Computed values

Formula & Symmetry & Case & Theory & Result \\
\hline
TaMoCu3Ni3 & P3m1 & 2 + 2 superlattice & DFT-PBEsol & V/N 12.2 Å^3/atom \\
ZrNbC & P3m1 & 3 + 3 superlattice & SCAN+rVV10 & E_f -0.61 eV/atom \\
Ti4Ir & I4/m & - & MACE-MPA-0 (machine-learned potential) & V/N 16.1 Å^3/atom \\
VMo2Si3C6 & P3m1 & - & DFT-r2SCAN & density of states N(E) averaged over approximately EF ± 0.4 eV 0.424 states/eV per atom \\
Y6ZnCdN2 & P4/mmm & 1 + 1 superlattice & PET-OMat-S (machine-learned potential) & elastic stiffness coefficient c44 48.57 GPa; Poisson's ratio (Hill) 0.259; longitudinal sound speed in the polycrystalline material 4.659 km/s; polycrystalline shear wave velocity 2.656 km/s; Debye temperature ΘD from the average sound velocity 315.0 K \\
V3Mo3Si2 & R32 & 1 + 1 superlattice & DFT-r2SCAN & V/N 13.6 Å^3/atom \\
Cu3Ti & Pmmn & - & DFT-r2SCAN & V/N 12.6 Å^3/atom \\
K4Ge4As2SbP & Cm & - & DFT-HSE06 & calculated band gap 0.85 eV \\